DFT results

Q: What does PET-OMAD-S+D3(BJ) (machine-learned potential) give for a (110) slab of NbAs (No. 109) (7.3 Å thin film)?
A: The surface energy per unit area is 2.9 J m-2.